Simulation summary

formula & symmetry & theory & result \\
\hline
PbRb$_{4}$P$_{2}$S$_{8}$ & Ibam & r2SCAN+rVV10 & shortest P–S distance 2.03 Å; shortest Pb–S distance 3.11 Å; shortest Rb–S distance 3.21 Å \\
rubidium silver cadmium bromide (Rb$_{2}$AgCdBr$_{5}$) & Cmc2$_{1}$ & r2SCAN+rVV10 & shortest Ag–Br distance 2.57 Å; shortest Cd–Br distance 2.70 Å; shortest Rb–Br distance 3.31 Å \\
rubidium yttrium silver selenide (RbY$_{2}$AgSe$_{4}$) & Cmcm & r2SCAN+rVV10 & shortest Ag–Se distance 2.58 Å; shortest Y–Se distance 2.86 Å; shortest Rb–Se distance 3.25 Å \\
K2CaVCl6 & Fm-3m & r2SCAN+U+rVV10 & shortest V–Cl distance 2.47 Å; shortest Ca–Cl distance 2.65 Å; shortest K–Cl distance 3.62 Å \\
iron scandium bromide (FeSc$_{7}$Br$_{12}$) & R-3 & r2SCAN+rVV10 & shortest Fe–Sc distance 2.40 Å; shortest Sc–Br distance 2.66 Å \\
Sr$_{2}$Ca$_{3}$Pd$_{2}$ intermetallic & C2/m & r²SCAN & shortest Ca–Pd distance 2.97 Å; shortest Sr–Pd distance 3.14 Å \\
Ti$_{3}$Ru$_{4}$Al intermetallic & R-3m & r²SCAN & shortest Ti–Ru distance 2.59 Å; shortest Ru–Al distance 2.64 Å \\
Sr$_{5}$LaZn$_{6}$ intermetallic & Cmmm & r²SCAN & shortest La–Zn distance 3.24 Å; shortest Sr–Zn distance 3.28 Å \\
Ge$_{3}$Si$_{13}$ & P1 & r²SCAN & smallest silicon–silicon separation d$_{min}$ 2.35 Å; shortest Ge–Si distance 2.38 Å \\
cesium rubidium hydride (CsRb$_{3}$H$_{4}$) & I4/mmm & r2SCAN+rVV10 & shortest Rb–H distance 2.89 Å; shortest Cs–H distance 3.03 Å \\
Ba2Cd2Sb3 & C2/m & r2SCAN+rVV10 & smallest antimony–antimony separation d$_{min}$ 2.84 Å; shortest Cd–Sb distance 2.89 Å; shortest Ba–Sb distance 3.45 Å \\
Hf4SnPN2 & P-6m2 & r²SCAN & shortest Hf–N distance 2.27 Å; shortest Hf–P distance 2.60 Å; shortest Hf–Sn distance 3.02 Å \\